DFT results

α-cristobalite SiO2(101) with 4.9 Si-H per nm², etch step (*O)3SiH + HF(g) + HF(g) → (*O)3SiF + HF(g) + H2(g) (HF replacing H, with a second HF as the proton's relay), supercell cross-section 1.63 nm²
functional: HSE06-D3(BJ)//r2SCAN+rVV10 with a ωB97M-V cluster correction
remark: not checked against measurements
combined adsorption energy E_ads of both molecules in the pre-reaction complex (negative if favourable): -0.62 eV
E(separated products) − E(separated reactants): -1.41 eV
reaction energy ΔE_r (free reactants to adsorbed products, desorption excluded): -1.72 eV
total desorption energy of the two gaseous products: 0.31 eV

bare C54-TiSi2(001), MoCl5 adsorbed on a full inhibitor layer of acetic acid (bound by AcOH → C2H3O2* + H*; 3.2 per nm²), less one molecule per cell,, 1.57 nm² cell
functional: transition-state theory on optB88-vdW//r2SCAN+rVV10
remark: not checked against measurements; the slab has a lower form; with estimated vibrations
Arrhenius activation energy E_a,des for desorption of the intact molecule, T = 400 °C: 3.68 eV
log10 of the rate constant for non-dissociative desorption in s⁻¹ at 250 °C: -16.1
log10 of the rate constant for non-dissociative desorption in s⁻¹ at 400 °C: -8.2
log10 of the rate constant for non-dissociative desorption in s⁻¹ at 550 °C: -3.2

monoclinic gallium oxide, As replacing O (As_O), charge 0, spin 1/2, on the O site with 3 Ga at a mean 1.91 Å, about Cs symmetry, nucleus: O with 3 Ga at 1.86 to 1.95 Å, 2.81 Å from the atom with the most spin, mean of 2 alike
functional: HSE
remark: this charge is never the stable one
principal component of A(¹⁷O) with the smallest absolute value: -32.7 MHz
¹⁷O HFC principal value A_ii (second largest in magnitude): -33.3 MHz
largest-magnitude principal value of the ¹⁷O hyperfine tensor: -61.9 MHz
core correction A_1c to the ¹⁷O Fermi-contact hyperfine coupling: 7.34 MHz

a 5-layer stack of BN in Ab Ba Ac Ca Ac stacking, sites lettered from the bottom, anions in capitals
functional: DFT-LDA
remark: not checked against measurements; the LDA lacks long-range dispersion
interlayer binding energy E_b per interface: 10.09 meV Å⁻²